Formula & Symmetry & Case & Theory & Change of the net moment by a vacancy [μB] \\
\hline
InGaAs2 & #33 & V_Ga^× center & r²SCAN & 0.00 \\
CaRh2Zn3 & #191 & V_Ca^× center & PBEsol & 0.00 \\